V_O–H pair near the orthorhombic Hf₀.₅Zr₀.₅O₂(100)/amorphous SiO₂ heterointerface, 1.8 Å into the orthorhombic Hf0.5Zr0.5O2 from interface 1 by HISS (remark: one site in one model; a metastable level in HSE06; the same calculation in HSE06 missed its lab check) -> trap level Et(+1/0) referenced to EV of orthorhombic Hf₀.₅Zr₀.₅O₂ 5.56 eV, trap level Et(0/-1) referenced to EV of orthorhombic Hf₀.₅Zr₀.₅O₂ 5.42 eV
reaction Zr(CH3)2Cp2* + H* → Zr(CH3)Cp2* + CH4* on Al-terminated D023-ZrAl3(110) by harmonic transition-state theory on optB88-vdW//rev-vdW-DF2 (remark: the same calculation in rev-vdW-DF2 missed its lab check on barriers; the barrier may be far too high, as the path may not begin at the reactant's lowest pose) -> log10 of the forward rate constant in site⁻¹ s⁻¹ at 200 °C and unit coverages 3.9, log10 of the forward rate constant in site⁻¹ s⁻¹ at 300 °C and unit coverages 5.4, log10 of the forward rate constant in site⁻¹ s⁻¹ at 400 °C and unit coverages 6.5, log10(k_rev/s⁻¹) at 300 °C, per site at unit coverages -4.1
CH₂-bridged OSG (SiCOH) with CH₂ at 25% of the bridging sites (modeled as Si₃₂C₁₆O₄₈H₃₂), reaction Si-C + CH3OH → Si-OCH3 + H-C of one molecule with one Si-C bond, at one 1.86 Å bond picked as typical, with the attacked Si bonded to 2 O and 2 C, and the leaving C to 2 H and 2 Si at angles of 108°, 110° and 118° to the bond by rev-vdW-DF2 on r2SCAN+rVV10 geometries (remark: the same calculation in r2SCAN+rVV10 missed its lab check on reaction energies; the glass is a bond-switching model) -> overall reaction energy from the free gas molecule and guest-free glass to the product (negative if downhill) -0.35 eV
bare Pd(111), surface Pd atom (bonded to H and 9 Pd, and to B of the adsorbate; 0.1 Å above the adsorbate-free surface's top heavy atom; one of 2 alike) beside reacted B2H6 (split into B2H5 (on Pd) and H (on Pd)), coverage 0.95 per nm² by PBEsol ΔSCF on r2SCAN+rVV10 geometries (remark: its lab check passed, but had no case like this; other products may be lower) -> Pd 3d5/2 binding energy (referenced to the Fermi level, calibrated to one measured line) 335.59 eV, ΔEB(Pd 3d5/2) relative to the substrate line 0.51 eV
TiSi₂O₆ glass, reaction Ti-O + NH3 → Ti-NH2 + H-O of one molecule with one Ti-O bond, at one 1.79 Å bond picked as typical, with the attacked Ti bonded to 5 O, and the leaving O to 2 Ti at an angle of 120° to the bond by r2SCAN+rVV10 (remark: barely checked against measurements; a learned potential made the glass; probably about 0.2 eV too low, to judge by coupled cluster on molecules; the search is unsure in glasses with a metal; the attacked bond doesn't fully break; a higher saddle may lie on the way) -> energy of the transition state with respect to the separated reactants (free molecule and glass) 1.03 eV
solid Os(C10H22N2)O2 (C10H22N2 has SMILES CC(C)(C)[N-]CC[N-]C(C)(C)C), molecular crystal, space group Pbcn, 4 formula units per primitive cell by PBE0-D4//rev-vdW-DF2 (remark: the same calculation in rev-vdW-DF2 missed its lab check on differences between like compounds) -> magnitude of the static lattice energy (vibrations neglected) 105.7 kJ/mol, enthalpy of sublimation at 298 K 100.9 kJ/mol, D4 dispersion correction to the static sublimation energy 104.6 kJ/mol
insertion reaction VCl₄ + SiCl₂ → V(SiCl₃)Cl₃ in the gas phase by ωB97X-D3(BJ) -> Hirshfeld charge on V in the product 0.27 e, Hirshfeld charge on Si in the product 0.24 e
Ti diffusion along the coincidence interface of Cu(111) with N-terminated TiN(111), matched at 4:3 surface cells, rotated by 30°, TiN strained by -2.4% and -2.4% by DFT (PBEsol) (remark: the same calculation in r2SCAN missed its lab check; an idealized interface) -> activation energy for migration of the Ti–vacancy pair on Cu sites along [-101] 1.83 eV, activation energy for migration of the Ti–vacancy pair on Cu sites along [1-21] 1.83 eV
amorphous mixed oxide of indium, gallium and zinc in the atomic proportions 2:3:1, Zn atom (bonded to 4 O; 3.25 Å from the defect) at an O vacancy holding one H (charge +1; as H on metal; the missing O was bonded to 3 In; nearest metals In at 2.0 Å, In at 2.1 Å, In at 2.4 Å, Ga at 3.1 Å and Zn at 3.3 Å) by LAK on r2SCAN geometries (remark: such values missed their lab check; a learned potential made the glass) -> C_Q(⁶⁷Zn) 26.8 MHz
gas-phase abstraction from the aluminum complex Al(N(CH₃)₂)3 by H, yielding Al(CH₃NCH₂)(N(CH₃)₂)2 and H₂ by ωB97X-D3(BJ) -> Δ‡S at 298 K and 1 bar (doublet PES, referenced to separated reactants) -82.9 J/(mol K), ΔZPVE from the separated reactants to the doublet TS -5.4 kJ/mol
dissociation of adsorbed Si₃H₈ into SiH₃SiH₂SiH₂* and H* on Si-terminated NiSi₂(111) bearing 5.2 CH₂CHCH₂ per nm², 1.15 nm² cell by harmonic transition-state theory on rev-vdW-DF2 (remark: this method missed its lab check on clean surfaces' barriers; the surface itself rearranges; the layer has a lower arrangement that the search missed; the search may have missed a lower arrangement of the layer; the barrier may be too low, as DFT didn't follow the whole path) -> log10 of the forward rate constant in s⁻¹ at 200 °C -7.7, log10 of the forward rate constant in s⁻¹ at 300 °C -4.3, log10 of the forward rate constant in s⁻¹ at 400 °C -1.8, log10(k_rev/s⁻¹) at 300 °C, per site at unit coverages -4.0
H loss from cyclo[CCHCHCHCH]* to the surface, giving cyclo[CCCHCHCH]* + H*, on Ir(100) by r2SCAN+rVV10//rev-vdW-DF2 (remark: the same calculation in rev-vdW-DF2 missed its lab check) -> barrier height from the adsorbed reactant to the transition state 0.50 eV
Ge (Fd-3m), ordered alloy with Si substituting for 1 of 32 Ge atoms, neutral Ge31Si cell of symmetry I-43m by r2SCAN meta-GGA (remark: good to about 1 Å³) -> volume change per Si atom relative to the pure host -3.9 Å³
clean (0001) surface of hexagonal La₂O₃, F atom (bonded to 2 La of the surface) of reacted SF6 (split into F4S (on La) and 2 × F (on La)), coverage 0.83 per nm² by r2SCAN on r2SCAN+rVV10 geometries (remark: other products may be lower; a little less sure, as it converged slowly) -> final-state Bader charge of F, including the core-hole charge -0.04 e, core-hole-induced increase in the adsorbate's Bader electron count (overestimates CT) 0.16
amorphous InZnO_x (In/Zn = 1/2), O atom (neighbours Zn at 1.96 Å (which has 4 O), In at 2.15 Å (5 O), In at 2.15 Å (4 O), Zn at 2.21 Å (5 O); 2.2 Å from the defect) at an O vacancy (charge +2; the missing O was bonded to 1 In and 3 Zn; nearest metals Zn at 2.0 Å, Zn at 2.1 Å, Zn at 2.5 Å, In at 2.8 Å and In at 2.9 Å), 1 eV broadening, energy scale calibrated to ZnO's measured peak by r2SCAN with half a core hole (remark: such values missed their lab check; a learned potential made the glass; includes a lasting rearrangement of the glass) -> oxygen K-edge XAS onset (0.25 Mb cross-section threshold) 531.17 eV, center of mass of the O K-edge XAS spectrum between 528 and 548 eV 538.50 eV, O K-edge XAS peak position (1st of 3 peaks) 533.5 eV, hν at the 2nd of 3 O K-edge absorption maxima 537.3 eV, oxygen K-edge NEXAFS peak position (3rd peak out of 3) 543.3 eV
amorphous mixed oxide of indium, gallium and zinc in the atomic proportions 2:1:3, H atom (neighbours Zn at 1.60 Å (which has 3 O), Zn at 1.87 Å (4 O); nearest O at 2.43 and 2.51 Å) at an O vacancy holding two H (charge 0; as two H on metals; the missing O was bonded to 2 In and 2 Zn; nearest metals In at 2.2 Å, In at 2.2 Å, Zn at 2.4 Å, Zn at 3.1 Å and Zn at 3.1 Å) by LAK on r2SCAN geometries (remark: such values missed their lab check, which had only other elements; a learned potential made the glass) -> C_Q(²H) 0.052 MHz, EFG tensor asymmetry 0.55